Computed values

LAK on r2SCAN geometries predicts that SiC (polytype 3C, space group F-43m, dopant Se, C-site dopant occupancy 6.25%, concentration 3.0×10²¹ cm⁻³) (periodic charge-neutral doping, pristine r2SCAN lattice constants, SOC not included) (remark: not checked against measurements; the Fermi level is uncertain) has a penetration of the Fermi level into the conduction band of 1.047 eV.

r²SCAN gives F-43m BAs with [Si_B] = 1.1×10²¹ cm⁻³ (3.12% of B sites) (periodic charge-neutral doping, pristine r2SCAN lattice constants, SOC not included) (remark: not checked against measurements) a penetration of the Fermi level into the conduction band of 0.293 eV.

TASK on r2SCAN geometries predicts that GaN (P63mc) with Cl on 2.78% of the N sites (1.2×10²¹ cm⁻³) (periodic array of neutral dopants, at the undoped r2SCAN lattice, no spin-orbit coupling) (remark: not checked against measurements) has a height of the Fermi level above the conduction band bottom in the undoped crystal with the same free-electron density and a uniform neutralising background of 1.824 eV.

TASK on r2SCAN geometries gives germanium-doped P6₃mc InN with 2.78% substitution on the indium sublattice (8.9×10²⁰ dopant atoms/cm³) (periodic charge-neutral doping, pristine r2SCAN lattice constants, SOC not included) (remark: not checked against measurements) a Fermi energy measured from the bottom of the conduction band for rigid filling of the undoped host bands with as many electrons of 1.530 eV and a g(E_F) of the undoped host in the rigid-band model at equal electron concentration of 1.5e+21 per eV per cm³.

r²SCAN gives MgZnO₂ in space group Pmc2₁ doped to 1.3×10²¹ cm⁻³ with Sb on the Zn sublattice (6.25% of sites) (ordered-alloy crystal, periodically repeated neutral dopant, fixed undoped r2SCAN cell, mirror-only (m) site, no spin–orbit coupling) (remark: not checked against measurements; another form is close in energy, and other methods may prefer it) a height of the Fermi level above the conduction band bottom in the undoped crystal with the same free-electron density and a uniform neutralising background of 1.101 eV.

TASK on r2SCAN geometries predicts that F-43m AlP with [Sn_Al] = 1.5×10²¹ cm⁻³ (6.25% of Al sites) (periodic charge-neutral doping, pristine r2SCAN lattice constants, SOC not included) (remark: not checked against measurements) has a height of the Fermi level above the conduction band bottom in the undoped crystal with the same free-electron density and a uniform neutralising background of 0.567 eV.

LAK on r2SCAN geometries predicts that sulfur-doped P6₃mc InN with 2.78% substitution on the nitrogen sublattice (8.9×10²⁰ dopant atoms/cm³) (periodic charge-neutral doping, pristine r2SCAN lattice constants, SOC not included) (remark: not checked against measurements) has a height of the Fermi level above the conduction band bottom in the undoped crystal with the same free-electron density and a uniform neutralising background of 1.523 eV.

LAK on r2SCAN geometries gives InSb (F-43m) with Se on 6.25% of the Sb sites (9.0×10²⁰ cm⁻³) (periodic array of neutral dopants, at the undoped r2SCAN+rVV10 lattice, no spin-orbit coupling) (remark: not checked against measurements; the Fermi level is uncertain; the sampled k-points may miss some valleys) a penetration of the Fermi level into the conduction band of 1.064 eV.